DFT results

According to a collision-limit estimate on r2SCAN-D4//PBE0-D3(BJ), the gas-phase reaction W(CO)5(NCMe) → W(CO)5 + MeCN (NCMe: acetonitrile) (remark: not checked against measurements) has a log10 of an upper bound on the high-pressure rate constant in s⁻¹ (200 °C) of 1.6, a log10 of an upper bound on the high-pressure rate constant in s⁻¹ (300 °C) of 4.5 and a log10 of an upper bound on the high-pressure rate constant in s⁻¹ (400 °C) of 6.6. According to CCSD(T)//ωB97X-D3(BJ), the gas-phase insertion TiBr4 + SiCl2 → Ti(SiBrCl2)Br3 (remark: the same calculation in ωB97M-V missed its lab check on activation energies; part of the path wasn't followed, so the barrier may be higher; its basis overbinds saddles with such heavy atoms, so the barrier is probably too low) has a transition-state enthalpy at 298 K (relative to the separated reactants, singlet path) of 25.5 kJ/mol. At the HSE06 on r2SCAN+rVV10 geometries level, a free-standing (201) film of 3 cation layers cut from antipolar orthorhombic (Pbca) Hf0.5Zr0.5O2 (indexed on a 10.0 × 5.2 × 5.1 Å cell, Hf and Zr in alternate planes, bare) (remark: not checked against measurements; the film left that phase as it relaxed, and what it became depends on the search) shows an excess energy per surface area (mean of both faces, relative to the crystal) of 1.324 J/m², an energy relative to the bulk monoclinic (P21/c) phase of 1083.3 meV per cation and a magnitude of the difference between its faces' vacuum levels of 0.03 eV. According to PBE0-D3(BJ)/SMD//B3LYP-D4 with 12 explicit outer waters, the aqueous binding of C4H4O6²⁻ to [Mn(H2O)6]²⁺ yielding [Mn(C4H4O6)(H2O)3] + 3 H2O (ligand, in any protonation state: L-tartrate) (remark: the same calculation in ωB97M-V/SMD missed its lab check; the method's mean absolute error on like measurements is 2.2 log units) has a log10 of the binding constant at 25 °C of 3.9.